First-principles data

ordered In₀.₅Al₀.₅N (P3m1); MS2 (remark: doubtful: it includes the strain energy of another functional's geometry); ΔHf -0.60 eV/atom
Li₂CuGe (F4̄3m); PBEsol; ΔHf -0.33 eV/atom
CaNi₂P₂ (I4/mmm); PBEsol; ΔHf -0.94 eV/atom
ScLiGe (P6₃mc); r²SCAN; ΔHf -0.73 eV/atom